First-principles data

Crystal	Space group	Functional	Mean interband ε2 from 800 to 2500 nm
LaAuGe	P-6m2	r2SCAN meta-GGA	24
Be$_8$Os$_3$Ta	P3m1	r2SCAN meta-GGA	37